Crystal; Symmetry; System; Theory; Result
BaGa3; P6_3/mmc; (10-11)-oriented surface, 3.6 Å thick layer; PBEsol; D(E) averaged from about 0.2 eV below to about 0.2 eV above EF 0.512 states/eV per atom
Pt4GaSi; P4/mmm; Cu substituting for Ga, 1 in 4; PET-OMAD-S (machine-learned potential); ΔE_sub 1.85 eV
Tl5Te2Br; I4/mcm; neutral Te-on-Br antisite (Te_Br), cell size N_atoms = 32; HSE06; "calculated widest DOS gap near the Fermi level EF 0.598 eV; calculated HOMO-LUMO gap 0.000 eV"
AuAlS2; P2/c; -; PET-MAD-S 1.6 (machine-learned potential); enthalpy of formation -0.83 eV per atom
Ag2Au2Sn; Cm; -; WC; D(E) averaged from about 0.4 eV below to about 0.4 eV above EF 0.279 states/eV per atom
tetragonal SrCuO2; -; Ga substitutional on Cu (Ga_Cu), on 1 of 8 sublattice sites; PBEsol; ΔE_sub -1.85 eV
fluorite CeO2; -; W substitutional on Ce (W_Ce), on 1 of 16 sublattice sites; r2SCAN; "net spin magnetic moment per cell 2 μB; maximum local spin moment 0.689 μB"
AlGaGe2Se2; P2/m; -; TASK; hole conductivity effective mass (directional harmonic mean) 0.207 m₀